At the r²SCAN+rVV10 level, intermetallic Cs4HgCdSn2(001) in P42/m shows a valence band maximum below the vacuum level of 1.68 eV. At the DFT (r2SCAN) level, ordered ZnI1.5Cl1.5(001) in C2 shows a valence band maximum below the vacuum level of 6.44 eV. At the r²SCAN+rVV10 level, the (100) surface of Sb2TeS5 in Cmcm shows a valence band maximum below the vacuum level of 5.53 eV. At the r²SCAN+U level, the (111) surface of Cs2Rb4Mn2O5 (cesium rubidium manganese oxide) in P42/mnm shows a valence band maximum below the vacuum level of 1.44 eV. At the DFT (r2SCAN) level, the (10-10) surface of Ba3Hf2TiS9 in P63/mmc shows a valence band maximum below the vacuum level of 5.01 eV. At the r²SCAN+rVV10 level, the (01-12) surface of LiTaI6 (lithium tantalum iodide) in R-3 shows a valence band maximum below the vacuum level of 6.09 eV. At the r²SCAN+rVV10 level, AgSbS2(10-11) in R-3 shows a valence band maximum below the vacuum level of 4.93 eV. At the DFT (r2SCAN) level, rutile-type MgH2(110) shows a valence band maximum below the vacuum level of 6.24 eV. According to r²SCAN+rVV10, the (102) surface of Mg2CdZnSe4 (magnesium cadmium zinc selenide) in I-42m has a valence band maximum below the vacuum level of 6.24 eV. At the DFT (r2SCAN) level, the (100) surface of ZnSb2 in P21/c shows a valence band maximum below the vacuum level of 4.50 eV. According to DFT (r2SCAN), the (100) surface of BaBi2Si3O9(TeO3) in P213 has a valence band maximum below the vacuum level of 5.71 eV. According to r²SCAN+rVV10, Tl2LaSbS4(100) in C2 has a valence band maximum below the vacuum level of 4.48 eV.